According to optB88-vdW//rev-vdW-DF2, the reaction cyclo[C(CH2CH3)(O)CHCHCHCHCH]* → CH3CH2C(O)CHCHCHCHCH* on Mo(110) (remark: not checked against measurements) has a reaction energy (each species adsorbed separately) of -0.41 eV.

At the RPBE//rev-vdW-DF2 level, the reaction cyclo[C(CH2CH3)CH2CH2CHCH]* → EtCpH* + H* on Ru(10-15) (EtCpH: 1-ethylcyclopentadiene) (remark: not checked against measurements) shows a reaction energy (each species adsorbed separately) of -0.34 eV.

According to optB88-vdW//rev-vdW-DF2, CHOH(ads) → HCO(ads) + H(ads) on Ni-terminated δ-Ni₂Si(100) (axes b < a < c) (remark: not checked against measurements) has a reaction energy (each species adsorbed separately) of -0.41 eV.

According to r2SCAN+rVV10//rev-vdW-DF2, the loss of one H atom from adsorbed NH₂N to the Rh(211) surface, leaving NHN* and H* (remark: not checked against measurements; the slab's lower magnetic state isn't used) has a reaction energy (each species adsorbed separately) of -0.75 eV.